Computed values

Task: estimate the HSE06 + SOC result for electrons in Y₄Al₄O₁₁ (yttrium aluminum oxide) [Pm, No. 6].
Answer: Seebeck coefficient at 600 K and a carrier concentration of 1e+18 cm⁻³ -687 μV/K, Seebeck coefficient at 600 K and a carrier concentration of 1e+19 cm⁻³ -488 μV/K, Seebeck coefficient at 600 K and a carrier concentration of 1e+20 cm⁻³ -292 μV/K and Seebeck coefficient at 600 K and a carrier concentration of 1e+21 cm⁻³ -113 μV/K

Q: What does r2SCAN + SOC give for electrons in Al2SbP [P-4m2] (remark: The undoped crystal's own electrons and holes change the coefficient by 10 μV/K or more up to 10¹⁸ per cm³ at 900 K, and the second set's often at heavier doping and lower temperature too. Those values hang on the gap, and on giving electrons and holes the same relaxation time. r2SCAN usually makes a gap too narrow. HSE06 gives these bands a gap of 1.05 eV)?
A: The Seebeck coefficient at 600 K and a carrier concentration of 1e+18 cm⁻³ is -480 μV/K, the Seebeck coefficient at 600 K and a carrier concentration of 1e+19 cm⁻³ is -287 μV/K and the Seebeck coefficient at 600 K and a carrier concentration of 1e+20 cm⁻³ is -122 μV/K.

Task: estimate the r2SCAN + SOC result for holes in Ca3SbAs [Pmmn] (remark: The undoped crystal's own electrons and holes change the coefficient by 10 μV/K or more up to 10¹⁸ per cm³ at 900 K, and the second set's often at heavier doping and lower temperature too. Those values hang on the gap, and on giving electrons and holes the same relaxation time. r2SCAN usually makes a gap too narrow. HSE06 gives these bands a gap of 1.19 eV).
Answer: Seebeck coefficient at 600 K and a carrier concentration of 1e+18 cm⁻³ 561 μV/K, Seebeck coefficient at 600 K and a carrier concentration of 1e+19 cm⁻³ 364 μV/K, Seebeck coefficient at 600 K and a carrier concentration of 1e+20 cm⁻³ 181 μV/K and Seebeck coefficient at 600 K and a carrier concentration of 1e+21 cm⁻³ 58 μV/K

Task: estimate the HSE06 + SOC result for electrons in SnSe5 [C2/m].
Answer: Seebeck coefficient at 600 K and a carrier concentration of 1e+18 cm⁻³ -518 μV/K, Seebeck coefficient at 600 K and a carrier concentration of 1e+19 cm⁻³ -326 μV/K, Seebeck coefficient at 600 K and a carrier concentration of 1e+20 cm⁻³ -163 μV/K and Seebeck coefficient at 600 K and a carrier concentration of 1e+21 cm⁻³ -53 μV/K

Task: estimate the r2SCAN + SOC result for electrons in NbSiAs [P4/nmm] (remark: The undoped crystal's own electrons and holes change the coefficient by 10 μV/K or more up to 10²¹ per cm³ at 300 K, up to 10²¹ at 600 K and up to 10²¹ at 900 K, and the second set's often at heavier doping and lower temperature too. Those values, of which some even have their sign reversed, hang on the overlap, and on giving electrons and holes the same relaxation time. r2SCAN can close a real gap. HSE06 gives these bands no gap).
Answer: Seebeck coefficient at 600 K and a carrier concentration of 1e+18 cm⁻³ -6 μV/K, Seebeck coefficient at 600 K and a carrier concentration of 1e+19 cm⁻³ -6 μV/K, Seebeck coefficient at 600 K and a carrier concentration of 1e+20 cm⁻³ -9 μV/K and Seebeck coefficient at 600 K and a carrier concentration of 1e+21 cm⁻³ -33 μV/K

Task: estimate the r2SCAN + SOC result for electrons in lanthanum pentaphosphide [P2₁/m, No. 11] (remark: The undoped crystal's own electrons and holes change the coefficient by 10 μV/K or more up to 10¹⁸ per cm³ at 300 K, up to 10¹⁹ at 600 K and up to 10²⁰ at 900 K, and the second set's often at heavier doping and lower temperature too. Those values hang on the gap, and on giving electrons and holes the same relaxation time. r2SCAN usually makes a gap too narrow. HSE06 gives these bands a gap of 0.61 eV).
Answer: Seebeck coefficient at 600 K and a carrier concentration of 1e+18 cm⁻³ -81 μV/K, Seebeck coefficient at 600 K and a carrier concentration of 1e+19 cm⁻³ -282 μV/K, Seebeck coefficient at 600 K and a carrier concentration of 1e+20 cm⁻³ -224 μV/K and Seebeck coefficient at 600 K and a carrier concentration of 1e+21 cm⁻³ -62 μV/K

Q: What does HSE06 + SOC give for holes in stannite CCdTS?
A: The Seebeck coefficient at 600 K and a carrier concentration of 1e+18 cm⁻³ is 666 μV/K, the Seebeck coefficient at 600 K and a carrier concentration of 1e+19 cm⁻³ is 469 μV/K, the Seebeck coefficient at 600 K and a carrier concentration of 1e+20 cm⁻³ is 279 μV/K and the Seebeck coefficient at 600 K and a carrier concentration of 1e+21 cm⁻³ is 115 μV/K.

Q: What does HSE06 + SOC give for electrons in C₇H₅NO₅Sr [P-1, No. 2] (remark: The electrons are so heavy that they may hop rather than move in bands, which the calculation assumes)?
A: The Seebeck coefficient at 600 K and a carrier concentration of 1e+18 cm⁻³ is -762 μV/K, the Seebeck coefficient at 600 K and a carrier concentration of 1e+19 cm⁻³ is -564 μV/K, the Seebeck coefficient at 600 K and a carrier concentration of 1e+20 cm⁻³ is -365 μV/K and the Seebeck coefficient at 600 K and a carrier concentration of 1e+21 cm⁻³ is -162 μV/K.